{"compound": "SrCaRh2Sn2", "space_group": "Imma", "method": "r2SCAN", "volumetric mass density [g/cm3]": 6.423, "average distance from each atom to its closest neighbor [Å]": 2.845, "a-axis lattice constant [Å]": 6.362, "cell parameter along the b axis [Å]": 6.363, "c [Å]": 14.58, "average distance from Sr to its 8 nearest neighbors [Å]": 3.283}
{"compound": "BaSr₃Ca₄Sn₄", "space_group": "#6", "method": "HSE06", "volumetric mass density [g/cm3]": 3.974, "average distance from each atom to its closest neighbor [Å]": 3.317, "a-axis lattice constant [Å]": 8.578, "cell parameter along the b axis [Å]": 5.208, "c [Å]": 9.685, "conventional unit cell angle β [deg]": 90.31}
{"compound": "TiPd", "space_group": "P4/nmm", "method": "r2SCAN", "volumetric mass density [g/cm3]": 8.159, "average distance from each atom to its closest neighbor [Å]": 2.610, "a-axis lattice constant [Å]": 3.224, "c [Å]": 6.042, "mean Pd-site bond distance (CN = 12) [Å]": 2.864}
{"compound": "InGa3As3N", "space_group": "Pm", "method": "r2SCAN", "volumetric mass density [g/cm3]": 5.648, "average distance from each atom to its closest neighbor [Å]": 2.229, "a-axis lattice constant [Å]": 6.339, "cell parameter along the b axis [Å]": 3.891, "c [Å]": 6.707, "conventional unit cell angle β [deg]": 90.28}